DFT results

r2SCAN run on In4Si [P-3] finished: crystallographic density D_x = 6.47 g/cc, cohesive energy (E_coh) = 2.81 eV/atom, Fermi-level density of states = 0.39 per eV per atom
r2SCAN run on BaBi2OSe4Sr [P2_1/m] finished: volume per atom = 30 A^3/atom
r2SCAN run on InVO4 [P3121] finished: ion-clamped dielectric constant (r²SCAN) = 3.34
r2SCAN run on CrSn [R3] finished: ΔE_f = 0.2 eV/atom
r2SCAN run on Mg6O8Si [Fm-3m] finished: crystallographic density D_x = 3.50 g/cc, energy relative to competing phases = 45 meV/atom, cohesive energy (E_coh) = 5.49 eV/atom
r²SCAN+U run on Cu3HgO4 [P-1] finished: maximum on-site magnetic moment = 0.63 μB, saturation magnetization = 0.00 T, ferromagnetic stabilization energy relative to the lowest competing magnetic order = -33 meV per magnetic atom
r²SCAN+DMFT at 600 K run on O3SiV [R-3], double counting: following, bands: r2scan, kelvin: 600 finished: fractional character of one magnetic ion type at the poorer band-gap edge from DMFT = 93 %
r2SCAN run on Na2NbTe5Ti2 [Pmm2], (011) surface plane finished: surface energy per unit area = 0.4 J/m2
r2SCAN run on Zn2O [P21] finished: crystallographic density D_x = 6.26 g/cc, energy relative to competing phases = 46 meV/atom, cohesive energy (E_coh) = 2.97 eV/atom, Fermi-level density of states = 0.09 per eV per atom
r²SCAN+DMFT at 600 K with a fixed double counting run on C3Hf2Mn4Zn3 [C2/c], double counting: fixed, bands: r2scan, kelvin: 600 finished: DMFT magnetic-ion character of the band-edge states (lesser of the two edge values, 0 if there is no gap or a broad band defines it) = 0.00 %
r2SCAN run on C2Ta5Zr [C2] finished: volume per atom = 16 A^3/atom
the RPA on formation and cohesion (on r²SCAN's orbitals) run on CuF7Ni [P-1] finished: RPA energy of formation ΔE_f = -1.27 eV/atom, RPA atomization energy per atom = 2.67 eV/atom
r2SCAN run on CoFeMo2Pt4 [P4/mmm] finished: bulk modulus K = 252 GPa
r²SCAN+rVV10, quasi-harmonic to first order run on BeF4Li2 [Fd-3m] finished: r²SCAN orientation-averaged coefficient of linear thermal expansion at room temperature = 22.1 ppm/K, average Grüneisen parameter at room temperature (r2SCAN) = 1.48, constant-volume thermal pressure coefficient at room temperature from the r2SCAN functional = 5.51 MPa/K
r²SCAN+rVV10 run on AsBiGa2Sr [P2/m] (remark: without spin-orbit coupling) finished: computed E_g = 0.0 eV
r2SCAN run on Be3In2O4 [P-421m] finished: ΔE_f = -2.3 eV/atom
PBEsol run on ScNi2Pd4 [Cmmm] (remark: the magnetic order is undecided) finished: magnetic moment = 0.2 μB per atom
r²SCAN+rVV10 run on NaMg2AlS4 [I-4] finished: crystallographic density D_x = 2.08 g/cc, energy relative to competing phases = 78 meV/atom, cohesive energy (E_coh) = 4.08 eV/atom
HSE06 run on Te2Th [P42_12] finished: computed E_g = 1.0 eV
r2SCAN run on BaCa2FeLaMnNb2O12 [Cc] finished: maximum on-site magnetic moment = 3.96 μB, saturation magnetization = 0.00 T, ferromagnetic stabilization energy relative to the lowest competing magnetic order = -159.1 meV per magnetic atom
r2SCAN run on Li6Fe5CoAs6 [C222] finished: magnetic moment = 0.0 μB per atom
G₀W₀@r²SCAN run on Ba2GeSe2Te2 [P2_1/m], gap: G0W0, wavelength: 480, thickness: 500 finished: computed G0W0 band gap used for the scissor correction of the spectrum = 2.06 eV
r²SCAN+rVV10 run on MoS6V2 [R-3m] finished: ΔE_f = -0.9 eV/atom
r2SCAN run on CsCl-type NiTi finished: bulk modulus K = 175 GPa [experimental value: bulk modulus 140 GPa (B2)]
the learned potential PET-MAD, at its own relaxed structure and not DFT's run on Ti5As3 [P4/nmm] finished: mean atomic volume of the MLFF-optimized structure = 16.33 A^3/atom, ML-potential energy of formation for structures optimised with the same potential = -0.952 eV/atom, formation energy with respect to competing phases, with relaxations and energies from the same ML interatomic potential = 86 meV/atom
r2SCAN run on GaGeLuMn2 [I4mm] finished: computed E_g = 0.0 eV
r2SCAN run on Ru3Sb3Sr [P6_3/m] finished: crystallographic density D_x = 7.62 g/cc, cohesive energy (E_coh) = 4.41 eV/atom, Fermi-level density of states = 0.657 per eV per atom
r²SCAN+rVV10 run on GeIn2PdTe5 [P2_1/m] finished: crystallographic density D_x = 6.41 g/cc, energy relative to competing phases = 31 meV/atom, cohesive energy (E_coh) = 3.25 eV/atom, Fermi-level density of states = 0.21 per eV per atom
r2SCAN run on Fe2Ga2Te5 [R-3m] finished: maximum on-site magnetic moment = 3.30 μB, saturation magnetization = 0.00 T, absolute spin polarisation at the Fermi level = 0.00 %, ferromagnetic stabilization energy relative to the lowest competing magnetic order = -102.1 meV per magnetic atom
r2SCAN run on AlIrMn2 [Pm] finished: ΔE_f = -0.5 eV/atom
r2SCAN run on monoclinic CrS finished: rigidity modulus = 37 GPa, Young's modulus = 95 GPa
r²SCAN+U run on O6Ti2W [P-1] finished: maximum on-site magnetic moment = 0.82 μB, saturation magnetization = 0.00 T, ferromagnetic stabilization energy relative to the lowest competing magnetic order = -12 meV per magnetic atom